DFT results

crystal & symmetry & method & mean Bader basin volume (Cs) [Å³] & mean Bader basin volume (Mn) [Å³] & mean Bader basin volume (Si) [Å³] & mean Bader basin volume (Se) [Å³] \\
\hline
Cs$_2$MnSe$_4$Si & Fddd & r2SCAN+rVV10 & 40.4 & 15.0 & 8.3 & 40.7 \\